Calculated properties

[r²SCAN+rVV10] cubic manganese aluminum in No. 221, (110) surface plane, 10.3 Å film: E_surf = 1.71 J/m²